{"compound": "pristine (0001) facet of β-phase Si3N4", "system": "N atom (bonded to 2 C and Ta) of intact adsorbed Ta(NtBu)(NEt2)3, adsorbed at an areal density of 0.67/nm²", "method": "r²SCAN ΔSCF on r²SCAN+rVV10 geometries", "remark": "not checked against measurements; the surface is metastable, as it has a lower form", "core-level N 1s binding-energy shift relative to N bonded to 2 C and Ta in gaseous Ta(NtBu)(NEt2)3 [eV]": 1.36, "initial-state part of the N 1s shift (relative to N bonded to 2 C and Ta in gaseous Ta(NtBu)(NEt2)3) [eV]": 2.36, "final-state (screening) part of the N 1s shift (relative to N bonded to 2 C and Ta in gaseous Ta(NtBu)(NEt2)3) [eV]": -1.00}
{"compound": "0.25 ML O(hcp)/Ru(0001)-(2×2)", "system": "N atom (bonded to 2 C and Hf; one of 2 alike) of intact adsorbed Hf(NEtMe)4, adsorbed at an areal density of 0.57/nm²", "method": "r²SCAN ΔSCF on r²SCAN+rVV10 geometries", "remark": "not checked against measurements", "core-level N 1s binding-energy shift (relative to N bonded to 2 C and Hf in gaseous Hf(NEtMe)4, after adding the adsorbate-free surface's work function) [eV]": 0.31, "initial-state part of the N 1s shift (relative to N bonded to 2 C and Hf in gaseous Hf(NEtMe)4, after adding the adsorbate-free surface's work function) [eV]": 1.79, "final-state (screening) part of the N 1s shift (relative to N bonded to 2 C and Hf in gaseous Hf(NEtMe)4, after adding the adsorbate-free surface's work function) [eV]": -1.48}
{"compound": "AlN", "system": "complex formed by a B dopant on an Al site and a Si dopant on an Al site (B_Al–Si_Al), charge -1, atom: N with 1 Si at 1.68 Å and 2 Al at 1.84 to 1.85 Å, 1.7 Å from the defect", "method": "PBEsol ΔSCF on r²SCAN geometries", "remark": "such values missed their lab check", "EB(N 1s) − EB(N 1s, perfect crystal) [eV]": -1.12}
{"compound": "Si3N4/Al0.25Ga0.75N stack with interfaces on the polar Al0.25Ga0.75N faces", "system": "N atom (bonded to 2 H at 1.01 to 1.04 Å and 2 Si at 1.77 to 1.93 Å; 4.1 Å from the defect's centre; 1.4 Å into the amorphous Si3N4 from the interface at the N face (000-1) of Al0.25Ga0.75N) at an N vacancy (charge +3; 3.7 Å into the amorphous Si3N4 from the interface at the N face (000-1) of Al0.25Ga0.75N) in a stack", "method": "HSE06 ΔSCF", "remark": "atoms' shifts narrowly missed their lab check; one small model of the interface; includes a wider rearrangement of the stack; atoms move off their sites; a bond of the stack has broken; includes this model's interface dipole", "N 1s core-level shift relative to the mean binding energy inside defect-free Al0.25Ga0.75N [eV]": 3.57}